{"compound": "La2Ni4Zn3Ge3", "space_group": "P6/mmm, No. 191", "system": "-2.4% biaxial strain in the (0001) plane", "method": "DFT-PBEsol", "DOS within ~0.4 eV of EF [states/eV per atom]": 0.501, "total energy per atom referenced to zero strain [meV/atom]": 11.71, "average in-plane stress (tensile positive) [GPa]": -5.096}